Computed values

formula & space group & case & functional & result \\
\hline
MgHg4SeTe4 & Imm2 & (100) surface, 6.8 Å film & hybrid DFT (HSE06) & computed smallest direct gap 1.440 eV \\
YCuSTe & P21/c & - & HISS+SOC & computed smallest direct gap 1.297 eV; hole mass (harmonic mean over directions) 0.411 m_e \\
MgSnGe2O6 & C2/c, monoclinic & (001) surface, d_slab = 8.0 Å & DFT (r2SCAN) & computed smallest direct gap 2.928 eV \\
Pb4CdTe5 & C2/m, monoclinic & (100) surface, d_slab = 7.7 Å & HISS & computed smallest direct gap 1.146 eV \\
CdHg4SSe4 & Imm2, orthorhombic & - & hybrid DFT (HSE06) & computed smallest direct gap 0.197 eV \\
YScAl2N4 & R3m & (11-20) surface, 4.7 Å film & hybrid DFT (HSE06) & computed smallest direct gap 2.149 eV \\
CaWO4 & P2/c, monoclinic & - & revTPSS & computed smallest direct gap 3.750 eV \\
LiAlO2 & I41/amd & (110) surface, 8.2 Å film & hybrid DFT (HSE06) & computed smallest direct gap 5.321 eV \\